Simulation summary

Mg substituting for Al at the Σ5 (310)[001] symmetric tilt grain boundary in CsCl-type IrAl, substituting for Al 1.3 Å from the boundary plane, one solute atom per 0.85 nm² by r2SCAN (remark: not checked against measurements) => bulk-to-segregation-site energy difference for the solute, substitutional in bulk IrAl as reference (negative = exothermic segregation) 0.29 eV